Within r2SCAN, P in +3.5% strained Ge(001) in the presence of Cl (Δμ = 0 eV) is found to have a surface energy γ of 0.227 J/m2, an average surface stress of -0.0733 N/m, a distance to the nearest phase boundary of 0.84 eV and an energy of segregation of -0.290 eV.
Sn in +3.35% strained Si(001) in the presence of Sb (Δμ = −0.39 eV) was studied in r²SCAN, where its surface energy γ equals 0.669 J/m2, its threshold chemical potential for clearing equals -1.14 eV, its distance to the nearest phase boundary equals 0.69 eV and its energy of segregation equals -0.266 eV.
Within LDA, Ge in −3% strained Si(001) in the presence of Sb (Δμ = −0.25 eV) is found to have a surface energy γ of 0.749 J/m2, a threshold chemical potential for clearing of -0.830 eV, a distance to the nearest phase boundary of 0.58 eV and an energy of segregation of -0.0532 eV.